compound & symmetry & case & theory & remark & result \\
\hline
amorphous InGaZnO₄ cooled from the melt at 3 K/ps & - & O atom (bonded to 1 In, 1 Ga and 2 Zn; 3.68 Å from the defect) at an O vacancy (charge +2; the missing O was bonded to 1 In, 1 Ga and 2 Zn; nearest metals Zn at 1.8 Å, Zn at 1.8 Å, Ga at 2.7 Å, In at 3.0 Å and Zn at 3.0 Å) & r2SCAN meta-GGA & such values missed their lab check; a learned potential made the glass; includes a lasting rearrangement of the glass & quadrupole coupling C_Q of ¹⁷O -3.61 MHz; field-gradient asymmetry η 0.23 \\
Mg2Rh & I4/mmm & (001) top surface, current in that plane and perpendicular to [100], single crystal with fully diffuse surfaces & r²SCAN + a Boltzmann size-effect model & not checked against measurements; its bulk resistivity comes from a calculation that missed its lab check & square-wire resistivity at 295 K (5 nm wide) 41.4 μΩ cm; square-wire resistivity at 295 K (10 nm wide) 24.1 μΩ cm; square-wire resistivity at 295 K (20 nm wide) 15.3 μΩ cm \\
In-Ga-Zn oxide (amorphous, 3:1:2 metal atomic ratio) & - & H atom (neighbours Zn at 1.65 Å (which has 3 O), Zn at 1.72 Å (3 O); nearest O at 2.82 and 2.86 Å) at an O vacancy holding one H (charge +1; as H on metal; the missing O was bonded to 1 In, 1 Ga and 2 Zn; nearest metals Zn at 2.0 Å, Zn at 2.0 Å, In at 2.5 Å, Ga at 2.9 Å and Ga at 3.2 Å) & LAK on r²SCAN geometries & such values missed their lab check, which had only other elements; a learned potential made the glass & quadrupole coupling C_Q of ²H 0.047 MHz; field-gradient asymmetry η 0.80 \\
Lu- and Ta-codoped o-ZrO₂ (Pca2₁), Lu at 6.25% and Ta at 6.25% of the cation sublattice & - & zero stress, single Zr₂₈Lu₂Ta₂O₆₄ SQS, lowest-energy unconstrained switching path found, 32 f.u. reversed & DFT (PBEsol) & not checked against measurements; its saddle is one of uniform reversal & switching barrier 36.5 meV per formula unit \\
clean p(2×2)-reconstructed Si₀.₅Ge₀.₅(100) surface with asymmetric dimers & - & Si atom (in Cl2HSi; bonded to H and 2 Cl, and to Ge of the surface) of reacted SiHCl3 (split into Cl2HSi (on Ge) and Cl (on Si)), adsorbed at a surface density of 0.82 × 10¹⁴ per cm² & r²SCAN ΔSCF on r²SCAN+rVV10 geometries & not checked against measurements; one random arrangement of the alloy; other products may be lower & core-level Si 2p3/2 binding-energy shift (relative to Si bonded to H and 3 Cl in gaseous SiHCl3) -2.84 eV; initial-state part of the Si 2p3/2 shift (relative to Si bonded to H and 3 Cl in gaseous SiHCl3) -0.55 eV; final-state (screening) part of the Si 2p3/2 shift (relative to Si bonded to H and 3 Cl in gaseous SiHCl3) -2.29 eV \\
hydroxylated m-ZrO₂(1̄11) surface (4.5 bridging OH/nm²) & - & tricarbonyl(trimethylenemethane)ruthenium adsorbed on a full inhibitor layer of butanal (bound by butanal + H* → C4H9O*; 3.0 per nm²), supercell area of 1.33 nm² & r²SCAN+rVV10 & - & shortest distance from the molecule's O to an inhibitor's H 2.44 Å; height of the precursor's Ru above the undisturbed layer's top heavy atom 0.9 Å; net Bader charge of the adsorbed molecule -0.02 e \\
ZnO (wurtzite) & - & (0001) epitaxial film, in-plane biaxial strain +3% & G0W0@r²SCAN on r²SCAN+rVV10 geometries & the same calculation in HSE06 missed its lab check; an electronic state is unsure & theoretical band gap 3.07 eV \\
ferroelectric orthorhombic (Pca2_1) HfO₂(111) sandwiched between short-circuited V-terminated VN(111) electrodes & - & 6 cation layers thick, VN (NaCl structure) strained to the film's in-plane lattice, single-domain state, abrupt interfaces, polarization zero at cubic fluorite & r²SCAN+rVV10 & not checked against measurements & mean out-of-plane polar cation-anion offset in the bulk 0.17 Å \\
amorphous HfO₂ surface bearing 6.7 OH groups per nm² & - & reaction O-H* + SiMe2(tBu)(NMe2) → O-SiMe2(tBu)* + HNMe2 (SiMe2(tBu)(NMe2) = (tert-butyl)(dimethylamino)dimethylsilane), 10 Pa gas pressure, 1.19 nm² cell & transition-state theory on optB88-vdW//r²SCAN+rVV10 & r2SCAN+rVV10 missed its lab check on sticking probabilities; one patch of a glass that a learned potential made & log10 of the net rate per site in s⁻¹, ignoring competing reactions (150 °C) -6.4; log10 of the net rate per site in s⁻¹, ignoring competing reactions (250 °C) -6.0; log10 of the net rate per site in s⁻¹, ignoring competing reactions (350 °C) -5.7; log10 of the net rate per site in s⁻¹, ignoring competing reactions (450 °C) -5.5 \\
β-Si₃N₄(0001) surface with 6.0 NH₂ groups and 6.0 NH groups per nm² & - & etch step (*N)2(*NH)SiBr + HF(g) + H2O(g) → (*N)2SiBrF···*NH2 + H2O(g) (HF adding across the Si-N back bond (to *NH), with H2O as the proton's relay), in-plane cell area of 1.50 nm² & RPBE//r²SCAN+rVV10 & not checked against measurements; other bonds change too; the product isn't quite the equation's & reaction energy (from the separated reactants to the separated products) -0.81 eV; reaction energy (from the separated reactants to the adsorbed products, before desorption) -1.11 eV; desorption energy of the gaseous product 0.30 eV \\
aqueous cleavage of the Ga-O bond of Ga(OH)2(H2O)-OSn(OH)3 (a cluster model of an oxide of In, Ga, Zn or Sn, such as IGZO or ITO) by oxalic acid & - & with 3 extra explicit water molecules and 1 M etchant, route where the new group first attaches to the metal & r²SCAN-D4/SMD//B3LYP-D4 & this method missed its lab check; the metal has fewer neighbors than in many solids, so may react far more easily than its film; the metal may hold too few waters; ωB97M-V's barriers on metals are below measured ones; forms with a further bridge, which can be much lower, were left out & Gibbs energy barrier at 25 °C (largest rise from the reactants or any minimum reached first) 64.4 kJ/mol; log10 of the Eyring rate per bond in s⁻¹ (25 °C, 1 mol/L of etchant) 1.5 \\
In-Ga-Zn oxide (amorphous, 1:1:4 metal atomic ratio) & - & O atom (bonded to 4 Zn; 2.94 Å from the defect) at interstitial H (charge -1; as a hydroxyl; nearest metals Ga at 2.4 Å, Zn at 2.5 Å, Zn at 2.6 Å, Ga at 2.8 Å and Ga at 3.0 Å) & r2SCAN meta-GGA & not checked against measurements; a learned potential made the glass; it may ionize in a larger cell; metals trap two of the electrons, and in HSE06 such forms are almost never as stable as charge +1; without the cell's charged background, about 0.2 eV higher per unit of positive charge; with the core hole its sign may differ & initial-state O 1s binding-energy shift (relative to its element's mean in the defect-free film) -0.28 eV; initial-state O 1s binding-energy shift (relative to the same atom without the defect) -0.12 eV \\
wurtzite GaN & P63mc & vacancy of Ga next to interstitial H, charge 0, spin 1, about Cs symmetry, nucleus: Ga with 4 N at 1.89 to 1.98 Å, 4.7 Å from the atom with the most spin & r²SCAN on HSE06 geometries & the isotropic part lacks core polarization; in a test radical the isotropic part was over 25% off the all-electron value & isotropic ⁶⁹Ga hyperfine coupling a -15.4 MHz; axial ⁶⁹Ga hyperfine coupling b (A∥ = a + 2b) 1.10 MHz \\
B interstitial at the Σ11 (113)/[11̄0] symmetric tilt GB in NiSi₂ (fluorite structure) & - & area per solute atom of 0.72 nm² & DFT (PBEsol) & not checked against measurements & segregation energy from an interstitial site in bulk NiSi2 (negative if bound) (most stable site) -2.98 eV \\
reaction SF₃Br(g) + e⁻ → SF₂Br(g) + F⁻(g) & - & - & r²SCAN-D4//ωB97X-D3(BJ) & not checked against measurements & thermochemical threshold energy at 0 K 0.36 eV \\
the reaction CH2N* → HCN* + H* on Al/Ni-terminated NiAl(110) & - & - & RPBE//rev-vdW-DF2 & not checked against measurements & reaction energy (each species adsorbed separately) 0.59 eV \\
hydroxylated α-cristobalite SiO₂(101) (single silanols, 4.9 OH/nm²) & - & reaction O-H* + SiMe3(NHSiMe3) → O-SiMe2(NHSiMe3)* + CH4 (first ligand exchange), simulation cell of area 1.63 nm² & r²SCAN+rVV10 & - & highest occupied level of the slab (after the step, with any gaseous product gone, relative to vacuum) -6.51 eV; lowest unoccupied level of the slab (after the step, with any gaseous product gone, relative to vacuum) -1.20 eV; change in the cell's outward dipole (after the step, with any gaseous product gone, from the surface before the step) 0.38 e Å \\
an adlayer of atomic F on Si-terminated TaSi2(10-12) & - & 1.53 nm² cell & optB88-vdW//rev-vdW-DF2 & not checked against measurements; the surface itself rearranges; lies above a mixture of thinner and denser layers in rev-vdW-DF2 & mean formation energy per adsorbate (7.9 per nm², against F2(g)) -3.96 eV \\
neutral loss of NCO on electron ionization of gaseous Sc(NCO)₃ (products: Sc(NCO)₂⁺ + NCO + 2 e⁻) & - & - & B2GP-PLYP-D3(BJ)//ωB97X-D3(BJ) & not checked against measurements & thermochemical threshold energy at 0 K 12.22 eV \\
Yb-doped wurtzite AlN with Yb on 25% of cation sites & - & no applied stress, one quasirandom Al₃₆Yb₁₂N₄₈ supercell, single-domain homogeneous reversal by way of the h-BN-type structure & HSE06 on r²SCAN+rVV10 geometries & 4f levels left out & theoretical band gap (at the transition state) 2.98 eV \\
dimerized Si(100) (2×1) fully covered by NH₂/H pairs, one per dimer, with the NH₂ groups in line along one side of the row & - & surface N atom (bonded to 2 H and Si, and to Al of the adsorbate; donating an H bond to N; 0.1 Å below the adsorbate-free surface's top heavy atom) beside intact adsorbed AlMe2Cl, adsorbed at a surface density of 0.85 × 10¹⁴ per cm² & r²SCAN+rVV10 & - & shortest bond length N-H 1.02 Å; longest bond length N-H 1.03 Å; bond length N-Si 1.84 Å; bond length N-Al (to the adsorbate) 2.01 Å; hydrogen-bond length from H to its acceptor (donated to N) 2.19 Å \\
SiH2(NHtBu)2 adsorbed on 4H-SiC(0001), with one OH on each top Si atom & - & 0.56 intact molecules per nm² & r²SCAN+rVV10 & an idealized termination & deformation energy of the surface 0.01 eV; deformation energy of the adsorbate 0.03 eV; interaction energy of the deformed adsorbate and surface -0.73 eV; nonlocal dispersion term of the adsorption energy -0.51 eV \\
normal In-O bond near the interface of a-Al₂O₃ on a-InGaZn₄O₇ & - & 2.0 Å into the amorphous InGaZn4O7 from interface 2, total charge 0, reaction: In-O + H2O → In-OH + H-O & r²SCAN+rVV10 & one path at one site in one model; not checked against measurements & energy of the initial state relative to the neutral site alone and H2O in the gas -0.13 eV; energy of the final state relative to the neutral site alone and H2O in the gas 0.06 eV \\
interstitial O near the interface of Al2O3 on GaN(0001) & - & 3.1 Å into the amorphous Al2O3 from interface 1, the Ga face, (0001), of GaN against Al2O3, bonded to 2 Al + 1 O at charge 0, bonded to 3 Al at charge -2 & TASK & one site in one model; shallow levels aren't counted & stable charge with the Fermi level at the VBM of GaN 0.00 e; stable charge with the Fermi level at the CBM of GaN -2 e \\
gas-phase reaction Sr(dmamp)2 → Sr(dmamp) + dmamp & - & dmamp: 1-dimethylamino-2-methyl-2-propoxo & PBE0-D3(BJ) & - & Sr-O distance to the leaving ligand in the reactant 2.246 Å; Sr-N distance to the leaving ligand in the reactant 2.674 Å; total Wiberg-Mayer bond order to the leaving ligand 0.36; Bader charge on the leaving ligand in the reactant -0.81 e; electronic dissociation energy to unrelaxed fragments 453 kJ/mol \\
NH3 adsorbed on hydroxylated MgO(111), with 13.1 bridging OH per nm² & - & 1.09 intact molecules per nm² & rev-vdW-DF2//r²SCAN+rVV10 & not checked against measurements & adsorption energy (negative if bound) -0.23 eV \\
the gas-phase ligand exchange MoF6 + SiH2Cl2 → MoHF5 + SiHCl2F & - & - & CCSD(T)//ωB97X-D3(BJ) & not checked against measurements; its basis overbinds saddles with such heavy atoms, so the barrier is probably too low & activation enthalpy at 298 K (from separated reactants, singlet path) 83.4 kJ/mol \\
an O vacancy near the interface of amorphous HfO2 on amorphous InGaZn4O7 & - & 6.6 Å into the amorphous InGaZn4O7 from interface 2, at a site bonded to 1 Ga + 1 In + 2 Zn & HISS & one site in one model; shallow levels aren't counted; a lower structure may be missing & stable charge with the Fermi level at the VBM of amorphous InGaZn4O7 2 e; stable charge with the Fermi level at the CBM of amorphous InGaZn4O7 0.00 e \\
an isolated pair of neutral K and Rb atoms & - & lowest electronic state found, spin-unrestricted & scalar-relativistic r²SCAN & - & net number of unpaired spins (1.3 Å apart) 0.00; net number of unpaired spins (1.4 Å apart) 0.00; net number of unpaired spins (1.5 Å apart) 0.00; net number of unpaired spins (1.6 Å apart) 0.00; net number of unpaired spins (1.8 Å apart) 0.00; net number of unpaired spins (2 Å apart) 0.00 \\
adsorbate-free Ru(0001) & - & Cl atom (bonded to 3 Ru of the surface) of reacted AlMe2Cl (split into CH3Al (on Ru), CH3 (on Ru) and Cl (on Ru)), adsorbed at a surface density of 0.99 × 10¹⁴ per cm² & r²SCAN ΔSCF on r²SCAN+rVV10 geometries & not checked against measurements; other products may be lower & core-level Cl 2p3/2 binding-energy shift (relative to Cl bonded to Al in gaseous AlMe2Cl, after adding the adsorbate-free surface's work function) -1.42 eV; initial-state part of the Cl 2p3/2 shift (relative to Cl bonded to Al in gaseous AlMe2Cl, after adding the adsorbate-free surface's work function) 2.07 eV; final-state (screening) part of the Cl 2p3/2 shift (relative to Cl bonded to Al in gaseous AlMe2Cl, after adding the adsorbate-free surface's work function) -3.49 eV \\
clean molybdenum (110) versus OH-terminated amorphous SiO₂ (4.1 OH/nm²) & - & initial uptake of Mo(CO)6 after the inhibitor C6H6 (100 Pa; a layer with a one-molecule gap in each cell wherever it stays), at 10 Pa precursor & transition-state theory on rev-vdW-DF2//r²SCAN+rVV10 (no better than guessing on published processes) & this method missed its lab check on sticking probabilities; first steps on ideal surfaces, not a film's selectivity; one patch of a glass that a learned potential made; the slab has a lower form; this approach missed its lab check on selectivity; uptake on Mo(110) may be too high & log10 of the uptake rate on Mo(110) over that on SiO2 (150 °C) 11.6; log10 of the uptake rate on Mo(110) over that on SiO2 (250 °C) 10.3; log10 of the uptake rate on Mo(110) over that on SiO2 (350 °C) 9.3 \\
amorphous In-Ga-Zn oxide (In:Ga:Zn = 4:2:3) & - & O atom (bonded to 3 In; 2.45 Å from the defect) at an O vacancy holding two H (charge 0; as two H on metals; the missing O was bonded to 2 In and 2 Ga; nearest metals Ga at 1.7 Å, Ga at 2.2 Å, In at 2.4 Å, In at 2.4 Å and Zn at 3.6 Å) & r2SCAN meta-GGA & not checked against measurements; a learned potential made the glass; with the core hole its sign may differ & initial-state O 1s binding-energy shift (relative to its element's mean in the defect-free film) 0.01 eV; initial-state O 1s binding-energy shift (relative to the same atom without the defect) 0.09 eV \\